At the SevenNet-l3i5 (machine-learned potential) level, LaTiGe2 in Cmcm shows a ΔHf of -0.71 eV/atom.
At the vdW-DF level, Mo3CP2 in No. 155 (remark: doubtful: it includes the strain energy of another functional's geometry) shows a ΔHf of -0.21 eV/atom.
At the GGA-PBE level, Ti3CN2 in P-3m1 (remark: doubtful: it includes the strain energy of another functional's geometry) shows a ΔHf of -1.45 eV/atom.
At the PBE+D3(BJ) level, ordered W0.75Mo0.25Te0.75Se1.25 in No. 6 shows a ΔHf of -0.35 eV/atom.